Simulation summary

MoBr₃(ads) on Si-terminated MoSi₂(112), tetragonal phase
functional: detailed balance with unit sticking on r²SCAN+rVV10//rev-vdW-DF2
remark: the same calculation in rev-vdW-DF2 missed its lab check on binding energies
common logarithm of the desorption rate coefficient k_des in s⁻¹ at 200 °C: -34.6
common logarithm of the desorption rate coefficient k_des in s⁻¹ at 300 °C: -25.4
common logarithm of the desorption rate coefficient k_des in s⁻¹ at 400 °C: -18.9

CoSi (P213), free-standing 0.44 nm thick (100) film, 8 atomic layers, both faces Co/Si-terminated and cut 0.87 Å above the next Co/Si layer
functional: PBEsol on rescaled r²SCAN geometries
remark: this method missed its lab check on elements' work functions; the relaxation wasn't fully converged
work function: 4.69 eV

ruthenium substituted for tungsten at the (112)[11̄0] symmetrical tilt grain boundary in C11b-structured WSi₂, 1 solute atom per 0.82 nm²
functional: RPBE
remark: not checked against measurements
Rice-Wang change in work of separation per solute atom, solute at its most stable site on either fracture surface (negative if embrittling): -0.98 eV

an adlayer of atomic I on Ni-terminated δ-Ni2Si(100) (axes b < a < c), 1.05 nm² cell
functional: optB88-vdW//rev-vdW-DF2
remark: not checked against measurements
integral formation energy per adsorbate at 1.0 nm⁻², referred to gaseous I2: -1.96 eV
integral formation energy per adsorbate at 1.9 nm⁻², referred to gaseous I2: -1.95 eV
integral formation energy per adsorbate at 2.9 nm⁻², referred to gaseous I2: -1.81 eV
integral formation energy per adsorbate at 3.8 nm⁻², referred to gaseous I2: -1.71 eV
integral formation energy per adsorbate at 4.8 nm⁻², referred to gaseous I2: -1.64 eV
integral formation energy per adsorbate at 5.7 nm⁻², referred to gaseous I2: -1.54 eV

layered hexagonal AlN constrained to remain unbuckled with Sc/(total cations) = 25% and the dopants filling entire cation rows along the c direction, no applied stress or strain, modeled with an Al₃₆Sc₁₂N₄₈ cell
functional: DFT-PBEsol
remark: not checked against measurements
energy relative to the wurtzite phase: 97.8 meV per formula unit

native oxide of molybdenum, modeled as amorphous MoO₃ with 4.1 OH per nm², MoO2Cl2 adsorbed on a full inhibitor layer of aniline (bound by aniline + OH* → C6H6N* + H2O; 2.7 per nm²), less one molecule per cell,, 1.46 nm² supercell
functional: r²SCAN+rVV10
remark: a structure isn't fully relaxed; one patch of a glass that a learned potential made
shortest O–H distance between the molecule and the surface (O in the molecule, H in the surface): 1.76 Å
shortest Mo–O distance between the molecule and the surface (Mo in the molecule, O in the surface): 2.12 Å
precursor Mo height relative to the top of the undisturbed layer (highest heavy atom): -2.8 Å
Q_Bader(adsorbate): -0.09 e

amorphous mixed oxide of indium, gallium and zinc in the atomic proportions 2:1:1, O atom (bonded to 3 In and 1 Ga; 2.97 Å from the defect) at an O vacancy holding one H (charge +1; as H on metal; the missing O was bonded to 2 In and 1 Ga; nearest metals In at 2.1 Å, In at 2.1 Å, Ga at 2.8 Å, Zn at 3.7 Å and Ga at 3.9 Å)
functional: LAK on r²SCAN geometries
remark: such values missed their lab check; a learned potential made the glass; includes a lasting rearrangement of the glass
NQCC C_Q for ¹⁷O: -3.24 MHz

gaseous YI
functional: ωB97M-V//PBE0-D3(BJ)
E(S = 1) − E(S = 0): 58.4 kJ/mol

amorphous mixed oxide of indium, gallium and zinc in the atomic proportions 4:2:3, In atom (neighbours O at 2.06, 2.06 and 2.11 Å; H at 1.73 Å; nearest metal Zn at 3.17 Å; 1.73 Å from the defect) at an O vacancy holding two H (charge 0; as two H on metals; the missing O was bonded to 4 In; nearest metals In at 2.1 Å, In at 2.2 Å, In at 2.6 Å, In at 2.6 Å and In at 3.3 Å)
functional: LAK on r²SCAN geometries
remark: such values missed their lab check, which had only other elements; a learned potential made the glass; the sign means little, as η is near 1
quadrupole coupling constant C_Q of ¹¹⁵In: 300 MHz
EFG asymmetry parameter η: 0.92

non-crystalline InGaZnO₄, O atom (of a hydroxyl; neighbours Ga at 1.92 Å (which has 4 O), Zn at 2.16 Å (5 O); H at 0.975 Å; 0.97 Å from the defect) at interstitial H (charge +1; as a hydroxyl; nearest metals Ga at 2.3 Å, Zn at 2.4 Å, Zn at 2.6 Å, In at 2.8 Å and In at 2.8 Å)
functional: DFT-r2SCAN
remark: such values missed their lab check; a learned potential made the glass; includes a lasting rearrangement of the glass
NQCC C_Q for ¹⁷O: -5.38 MHz
EFG asymmetry parameter η: 0.64

SiF(ads) on Mo(321), surface cell area 1.11 nm²
functional: RPBE//rev-vdW-DF2
remark: at best metastable in rev-vdW-DF2; a forced packing, past saturation
integral formation energy per adsorbate at 12.6 nm⁻² coverage, vs. HF(g), SiH₄(g) and H₂(g): -1.63 eV

rhombohedral LiMo₆S₈ (#148), r2SCAN-relaxed structure
functional: LAK
G/A (ballistic) across (0001): 0.254 ×10¹⁵ S/m²
G/A (ballistic) across (101̄0): 0.212 ×10¹⁵ S/m²
G/A (ballistic) across (112̄0): 0.212 ×10¹⁵ S/m²
G/A (ballistic) across (101̄1): 0.223 ×10¹⁵ S/m²